Computed values

At the r2SCAN meta-GGA level, ordered WVS3.5Se0.5 in Cm, monoclinic shows a density of states within about 0.4 eV of the Fermi level of 0.196 states/eV per atom, a spin polarisation near the Fermi level of -52.32 % and a largest spin moment on one atom of 0.944 μB.

According to r2SCAN meta-GGA, a W_Nb center (8-fold site) in Ru7Nb6Ta in P-1, triclinic (1-in-12 replacement) has a density of states within about 0.4 eV of the Fermi level of 0.547 states/eV per atom.

At the SOGGA level, a neutral V_Cu center in CuRh2Zr in Fm-3m, cubic (32-atom supercell) shows a density of states within about 0.4 eV of the Fermi level of 0.684 states/eV per atom.

At the DFT-LDA level, AlRe8Ti2Zr in P3m1, trigonal shows a density of states within about 0.4 eV of the Fermi level of 0.816 states/eV per atom.